Simulation summary

Calculations on 3C-SiC(110) in F-43m (slab thickness 10.8 Å, H-passivated) with PBEsol yield a conduction band minimum below the vacuum level of 3.39 eV.